Computed values

polar orthorhombic (Pca21) HfO2 with Sn on 12.5% of the cation sites, stress-free, one quasi-random Hf28Sn4O64 cell by HSE06 (remark: not checked against measurements) -> a-axis length 5.279 Å, cell length b 5.024 Å, c-axis lattice parameter 5.071 Å
B2 LuAu (Pm3̄m, cubic) by RPBE + Boltzmann transport with electron-phonon scattering (remark: the same calculation in r2SCAN missed its lab check) -> phonon contribution to the electrical resistivity at 295 K 16.2 μΩ-cm, λ_mfp at 295 K, from ρλ/ρe-ph 7.22 nm
RhF₂ + O⁺ + 2e⁻ channel in the electron ionization of gas-phase RhOF₂ by CCSD(T)//ωB97X-D3(BJ) (remark: not checked against measurements; a large triples correction) -> 0 K thermochemical limit for the reaction 16.77 eV
gaseous GaCl2(py), name: dichloro(pyridine)gallium by ωB97M-V//ωB97X-D3(BJ) (remark: not checked against measurements) -> adiabatic IE 6.02 eV
NiCuSb₂ (P3̄m1, trigonal) by RPBE + Boltzmann transport with electron-phonon scattering (remark: the same calculation in r2SCAN missed its lab check) -> phonon-limited electrical resistivity along a at 295 K 9.23 μΩ-cm, phonon-limited electrical resistivity along c at 295 K 16.8 μΩ-cm, phonon-limited resistivity 3/Tr(σ) at 295 K 10.9 μΩ-cm, λ_mfp at 295 K, from ρλ/ρe-ph 10.8 nm
amorphous indium gallium zinc oxide with an atomic ratio of In:Ga:Zn = 1:3:2, O atom (bonded to 1 In, 1 Ga and 3 Zn; 3.44 Å from the defect) at interstitial H (charge +1; as a hydroxyl; nearest metals Ga at 2.4 Å, Zn at 2.6 Å, In at 2.6 Å, Ga at 2.7 Å and Zn at 2.9 Å) by HSE06 on r²SCAN geometries (remark: such values missed their lab check; a learned potential made the glass) -> C_Q (e²qQ/h) of ¹⁷O 1.87 MHz
Co(0001) (clean surface), Cl atom (in Cl2Si; bonded to Si, and to Co of the surface) of reacted Si2Cl6 (split into Cl3Si2 (on Co) and 3 × Cl (on Co)), surface coverage 1.19 nm⁻² by r²SCAN on r²SCAN+rVV10 geometries (remark: other products may be lower) -> ground-state Bader charge of Cl -0.71 e, Bader charge of Cl with the core hole (hole charge included) -0.08 e, Bader electrons gained by the adsorbate upon core-hole creation (overestimates the charge transfer) 0.78
Cl on O's site in amorphous In-Ga-Zn oxide (In:Ga:Zn = 3:2:1), at an O site originally bonded to Ga at 1.89 Å, Zn at 1.94 Å, In at 2.18 Å, In at 2.49 Å by DD-PBE0 (remark: a learned potential made the glass; not checked against measurements; one site in one model) -> (+1/−1) level's depth below the conduction band minimum -0.94 eV